| Formula | Space group | System | experiment | Theory | Result |
|---|---|---|---|---|---|
| magnesium nickel rhodium oxide (Mg$_{17}$Ni$_{18}$RhO$_{36}$) | C2/m, no. 12 | - | - | r²SCAN+U | density 5.36 g/cm³; energy above competing phases 25 meV/atom |
| tantalum carbide (Ta$_4$C$_5$) | I4/m, no. 87 | - | - | r2SCAN | density 12.02 g/cm³; energy above competing phases 386 meV/atom; cohesive energy 7.99 eV/atom; states at Fermi level 0.27 per eV per atom |
| Th$_5$Be$_4$Ga$_2$Ge$_2$Si$_3$ | Cmcm, no. 63 | - | - | r2SCAN | density 8.32 g/cm³; energy above competing phases 64 meV/atom; cohesive energy 5.12 eV/atom; states at Fermi level 0.40 per eV per atom |
| Au$_2$AsP$_2$ | C2/m, no. 12 | - | - | r2SCAN | density 8.78 g/cm³; energy above competing phases -31 meV/atom; cohesive energy 3.45 eV/atom |
| B2 YZn | - | - | - | r2SCAN | density 5.65 g/cm³; energy above competing phases -22 meV/atom; cohesive energy 3.18 eV/atom; states at Fermi level 0.95 per eV per atom |
| ordered Ge$_{0.125}$Si$_{0.875}$ | P$\bar{4}$3m, no. 215 | - | - | r2SCAN | density 2.73 g/cm³; energy above competing phases 4 meV/atom; cohesive energy 4.57 eV/atom |
| InAsO4 | Pnma | no spin | - | r²SCAN+rVV10 | density 5.33 g/cm³; cohesive energy 4.49 eV/atom |
| Sc4ThGeN3 | Cmcm | - | - | r2SCAN | density 6.06 g/cm³; cohesive energy 6.13 eV/atom; states at Fermi level 0.453 per eV per atom |
| CdF2·2H2O | I-4m2 | - | - | r²SCAN+rVV10 | density 3.79 g/cm³; energy above competing phases 26 meV/atom; cohesive energy 3.54 eV/atom |
| calcium tin oxide (Ca$_6$Sn$_2$O) | Fm$\bar{3}$m, no. 225 | - | - | r2SCAN | density 3.45 g/cm³; energy above competing phases 30 meV/atom; cohesive energy 3.66 eV/atom |
| lithium copper scandium selenide (LiCuSc$_2$Se$_4$) | P2$_1$/m, no. 11 | - | - | r2SCAN | density 4.68 g/cm³; energy above competing phases 45 meV/atom; cohesive energy 4.47 eV/atom |
| intermetallic Pt$_2$CuGa | Pmmn, no. 59 | - | - | r2SCAN | density 15.57 g/cm³; energy above competing phases 39 meV/atom; cohesive energy 4.99 eV/atom; states at Fermi level 0.29 per eV per atom |
| rubidium tantalum oxide (RbTaO$_3$) | P6$_3$/mmc, no. 194 | - | - | r2SCAN | density 7.04 g/cm³; energy above competing phases 74 meV/atom; cohesive energy 6.20 eV/atom |
| strontium platinum carbide (SrPtC$_4$) | P6/mmm, no. 191 | - | - | r2SCAN | density 6.00 g/cm³; energy above competing phases 68 meV/atom; cohesive energy 6.57 eV/atom; states at Fermi level 0.39 per eV per atom |
| iron selenide (FeSe) | I$\bar{4}$m2, no. 119 | - | FeSe (P4/nmm): density = 6.7 g/cm³ (300 K), cohesive energy = 707 kJ/mol (heats of formation) | r²SCAN+rVV10 | density 5.09 g/cm³; energy above competing phases 126 meV/atom; cohesive energy 4.07 eV/atom |
| YB$_3$O$_6$ | P$\bar{1}$, no. 2 | - | - | r²SCAN+rVV10 | density 3.56 g/cm³; energy above competing phases 42 meV/atom; cohesive energy 7.01 eV/atom |